ruthenium silicide RuSi (space group Pm-3m, no. 221), Ta impurity, rich limits set by the pure elements or spontaneous vacancies, ignoring other compounds; RPBE on r²SCAN geometries (remark: the same calculation in r2SCAN missed its lab check; may not be converged with the cell's size; this route is in doubt); Q (V_Si mechanism, equilibrium, Ru-rich, from the most stable site): 3.75 eV; Si-rich equilibrium activation enthalpy of diffusion via V_Si, with its most stable site as the zero of energy: 4.53 eV